Calculated properties

rev-vdW-DF2 gives SiI2* on NiSi(010) (Ni/Si termination, cell with b < a < c) (remark: this method missed its lab check on binding energies) a ΔG_ads (harmonic approximation, 200 °C, 10 Pa) of -1.74 eV, a ΔG_ads (harmonic approximation, 300 °C, 10 Pa) of -1.47 eV and a ΔG_ads (harmonic approximation, 400 °C, 10 Pa) of -1.20 eV. GGA-PBEsol predicts that Cd on Mg's site in MgO (space group Fm-3m) (neutral) has a d(Cd–O) for the 6 closest O atoms of 2.22 Å and a Cd–O bond-stretching stiffness for each of the 6 O atoms closest to Cd of 5.3 eV/Å². rev-vdW-DF2//r2SCAN+rVV10 predicts that the reaction HfCl4 → HfCl3* + Cl* at a full inhibitor layer of hexanethiol (bound by HexSH + OH* → C6H13S* + H2O; 4.2 per nm²), less one molecule per cell, on amorphous HfO2 with 6.7 OH per nm² (1.19 nm² cell) (remark: not checked against measurements; an unconfirmed saddle; one patch of a glass that a learned potential made) has an apparent activation energy relative to the separated reactants of -0.55 eV, a barrier height measured from the adsorbed state of 0.94 eV and a transition-state destabilization by the inhibitor (positive if raised), inhibited minus uninhibited surface at their respective best sites of 1.22 eV. PBEsol on rescaled r2SCAN geometries predicts that the complex of an interstitial C atom and a substitutional F_Cu defect in copper (space group No. 225) (108 atoms in the defect-free supercell) (remark: not checked against measurements; only an order of magnitude, with no vibrational entropy) has a log₁₀ K_pair at 100 °C (dilute-limit equilibrium ratio of pair concentration to the product of isolated-solute concentrations, all per host atom) of 2.8 and a log₁₀ K_pair at 400 °C (dilute-limit equilibrium ratio of pair concentration to the product of isolated-solute concentrations, all per host atom) of 1.6. HSE06 (partly with r2SCAN force constants) + T-matrix and Boltzmann transport gives a Zn interstitial (Zn_i) in w-aluminum nitride (isotropic average, with 1e20 neutral defects per cm³) (remark: the same calculation in r2SCAN missed its lab check) a drop in κ_lat at room temperature of 67 % and an extra thermal resistivity at room temperature of 6.0 m K/kW. RPBE//rev-vdW-DF2 predicts that cyclo-C(C)CHCHC(CC)CHCH adsorbed on Ru(0001) (remark: the same calculation in rev-vdW-DF2 missed its lab check) has a formation energy relative to CH4(g) and H2(g) of 12.27 eV. r2SCAN+rVV10 gives (100)-(2×1) Si0.5Ge0.5 with a single H on each dimer atom, having adsorbed 2.4 HCl per nm² (cell area 1.23 nm²) (remark: a rebuilt layer, which a real surface needn't reach; one random arrangement of the alloy) a Bader charge state (average net charge) of newly added Cl attached to 1 Si of -0.77 e and an average Cl-Si distance for added Cl with 1 bonded Si neighbors of 2.051 Å. scalar-relativistic LDA gives the isolated neutral Na–Tc diatomic system (most stable electronic state found, E = 0 for the dissociated atoms) (remark: not checked against measurements) an interaction potential at an internuclear distance of 0.2 Å of 8850.2 eV, an interaction potential at an internuclear distance of 0.25 Å of 5457.7 eV, an interaction potential at an internuclear distance of 0.3 Å of 3549.7 eV, an interaction potential at an internuclear distance of 0.35 Å of 2430.8 eV, an interaction potential at an internuclear distance of 0.4 Å of 1739.0 eV and an interaction potential at an internuclear distance of 0.45 Å of 1276.9 eV.